Calculated properties

## O vacancy near the Al2O3/As-terminated In0.5Ga0.5As(001) interface, 4.6 Å into the amorphous Al2O3 from interface 2, the lower As-terminated (001) face of In0.5Ga0.5As against Al2O3, at a site bonded to 3 Al
TASK results
remark: one site in one model; shallow levels aren't counted
stable charge across the gap of In0.5Ga0.5As: 0.00 e